Computed values

dissociative (e,2e) reaction of gas-phase LaF yielding La⁺ and atomic F by ωB97M-V//ωB97X-D3(BJ) (remark: not checked against measurements; spin-contaminated; an atom's spin-orbit lowering may be too small) => thermochemical threshold energy at 0 K 12.16 eV
CH$_3$CHC on a ScSi(010) surface terminated by both Sc and Si atoms (indexed with c < a < b) by optB88-vdW//rev-vdW-DF2 (remark: the same calculation in rev-vdW-DF2 missed its lab check) => formation energy (against CH4(g) and H2(g)) 2.79 eV